PBE predicts that cubic nickel nitride (Ni4N) in Pm-3m, no. 221 (-1% isotropic strain within the (110) plane) has a mean atomic volume of 10.3 Å^3/atom. PBEsol gives tetragonal Ta-Co-Al compound TaCo2Al in P4/mmm, no. 123 a calculated density of 10.57 g cm⁻³, a mean nearest-neighbor separation of 2.552 Å, a lattice parameter along the a axis of 4.161 Å, a c of 2.955 Å and a ⟨d⟩ from the Ta site to its 8 NNs of 2.552 Å. PBE predicts that cubic InBSeF4 in F-43m, no. 216 has a N(E) within ~0.2 eV of E_F of 0.106 states/eV per atom. rev-vdW-DF2 gives trigonal lead bismuth selenide (Pb2Bi2Se5) in P-3m1, no. 164 a lattice parameter along the a axis of 4.246 Å, a c of 16.76 Å, a calculated density of 7.787 g cm⁻³, a mean nearest-neighbor separation of 2.980 Å, a shortest Pb nearest-neighbour distance of 3.056 Å and a longest Pb bond length in the first coordination shell of 3.067 Å. Measurements on it find a = 4.22, c = 16.42 Å (Pb2Bi2Se5 type). SevenNet-0+D3(BJ) (machine-learned potential) gives HfZr3S8 in I-42m an elastic modulus C44 of 5.20 GPa. PBE+U predicts that orthorhombic europium osmium carbide (EuOsC2) in Cmcm, no. 63 has a mean atomic volume of 15.7 Å^3/atom. MACE-MPA-0 (machine-learned potential) predicts that monoclinic GeWO5 in Pm, no. 6 has a lowest zone-centre optic mode frequency (negative when imaginary) of 77.88 1/cm. vdW-DF-cx predicts that rhombohedral scandium gallium oxide (Sc3GaO6) in R-3, no. 148 (remark: doubtful: it includes the strain energy of another functional's geometry) has a ΔE_f of -3.34 eV/atom.